revPBE predicts that O6Pb2SnTi in I4mm, no. 107 (biaxially strained by +1.5% in the (001) plane) has a mean atomic volume of 15.7 Å^3/atom. PBE+U predicts that LiSmCrO4 in C2 has a mean atomic volume of 12.1 Å^3/atom. PET-MAD-S 1.6 (machine-learned potential) predicts that Ba2O6PbSn in P4/mmm, no. 123 has a mean atomic volume of 15.0 Å^3/atom. PBEsol predicts that C4Hf5Mo in P-3m1, no. 164 has a mean atomic volume of 14.4 Å^3/atom. r²SCAN gives In3AlN4 in Pc a mean atomic volume of 14.1 Å^3/atom. r²SCAN+rVV10 gives BiGaO4 in P3_121, no. 152 a mean atomic volume of 14.4 Å^3/atom. SCAN predicts that Ge4IrPd2Pt in Pm, no. 6 has a mean atomic volume of 15.6 Å^3/atom. PBE+D3(BJ) predicts that TiMoS4 in P-6m2 (-4.5% biaxial strain in the (0001) plane) has a mean atomic volume of 16.4 Å^3/atom. r²SCAN+rVV10 predicts that ordered SrZr0.5Ti0.5O3 in I4/m, no. 87 (at a pressure of 6 GPa) has a mean atomic volume of 12.4 Å^3/atom. PBE+D3(BJ) gives 3R-NbS2 in R3m a mean atomic volume of 18.5 Å^3/atom. SevenNet-0 (machine-learned potential) predicts that InN4Sc2Y in Pmm2, no. 25 (biaxially strained by +1.6% in the (001) plane) has a mean atomic volume of 13.0 Å^3/atom. MACE-MPA-0 (machine-learned potential) predicts that Ba2O6PbTi in P4/mmm, no. 123 has a mean atomic volume of 14.7 Å^3/atom.